Calculated properties

| formula | case | theory | remark | B(2p) character of the attached electron's orbital after anion fragmentation [%] | B(2s) character of the attached electron's orbital after anion fragmentation [%] | H(1s) character of the attached electron's orbital after anion fragmentation [%] | portion of the attached electron's MO in the fragmented anion not spanned by the occupied free-atom shells [%] | excess-electron orbital RMS radius, dissociated anion [angstrom] |
|---|---|---|---|---|---|---|---|---|
| gaseous BMe2(NH3) | name: amminedimethylboron | ωB97M-V//ωB97X-D3(BJ) | the ion is at best metastable | 44 | 20 | 14 | 14 | 2.1 |